Computed values

With r²SCAN, we obtain for orthorhombic Ti3Pd2In3 (Immm, no. 71) a Weiss temperature θ_W of 129 K.